According to PET-MAD-S 1.6 (machine-learned potential), a sheet of PdTaF6 (C2/m) (1 layer) (remark: doubtful: it includes the strain energy of another functional's geometry) has a formation energy of -2.70 eV atom⁻¹. According to r²SCAN, rhombohedral Hf₂NbMoC₄ (R3m) has a formation energy of -0.73 eV atom⁻¹. At the MACE-MPA-0 (machine-learned potential) level, monoclinic Bi₂YInO₆ (Pc) shows a formation energy of -2.02 eV atom⁻¹. At the BLYP level, orthorhombic TaNb₂Mo₃ (Cmmm) (remark: doubtful: it includes the strain energy of another functional's geometry) shows a formation energy of -0.07 eV atom⁻¹. According to LDA, a 2D form of monoclinic SnSe (P2₁/m) (1-layer slab) has a formation energy of -0.26 eV atom⁻¹. According to r²SCAN, trigonal In₂GaAs₂Sb (P-3m1) has a formation energy of -0.06 eV atom⁻¹. At the TM level, hexagonal Nb₄InC₂P (P-6m2) (remark: doubtful: it includes the strain energy of another functional's geometry) shows a formation energy of -0.74 eV atom⁻¹. According to r²SCAN, triclinic Hf₄ZrSc₃Al₁₂ (P1) has a formation energy of -0.47 eV atom⁻¹. According to r²SCAN, Ti3WRu2 (P4/mmm) has a formation energy of -0.54 eV atom⁻¹. At the SevenNet-0 (machine-learned potential) level, Cs2Ru4As3P (Amm2) shows a formation energy of -0.47 eV atom⁻¹. According to optB88-vdW, tetragonal ScRh₂Si (I4/mmm) (remark: doubtful: it includes the strain energy of another functional's geometry) has a formation energy of -0.92 eV atom⁻¹. At the vdW-DF3-opt2 level, tetragonal Hg₅S₂Se₂Te (I-4m2) (remark: doubtful: it includes the strain energy of another functional's geometry) shows a formation energy of -0.13 eV atom⁻¹. According to HSE06, tetragonal Ti₂Ga₃ (P4/m) (remark: doubtful: it includes the strain energy of another functional's geometry) has a formation energy of -0.52 eV atom⁻¹. According to r2SCAN+rVV10, hexagonal Sc₂ZnAl₃ (P6₃/mmc) has a formation energy of -0.51 eV atom⁻¹. According to r²SCAN, Nb3VCr2Co2 (I4mm) (remark: doubtful: a missing or small moment may come from starting with too little spin, or none) has a formation energy of 0.09 eV atom⁻¹. At the PET-MAD-S 1.6+D3(BJ) (machine-learned potential) level, Zr2N2AtI (C2/c) shows a formation energy of -1.71 eV atom⁻¹.